| Crystal | Symmetry | Case | Theory | Result |
|---|---|---|---|---|
| cubic BaF2 | - | (110) biaxial strain, ε = +0.8% | optB88-vdW | energy relative to the unstrained cell 0.535 meV/atom; mean in-plane stress, positive in tension 0.749 GPa |
| PtSrGe3 | Fmm2 | - | DFT (r2SCAN) | lattice constant a 6.412 Å; lattice constant b 6.365 Å; lattice constant c 10.10 Å; density 8.066 g/cm³; mean distance to the nearest neighbour 2.660 Å; mean distance from Pt to its 5 nearest neighbours 2.502 Å |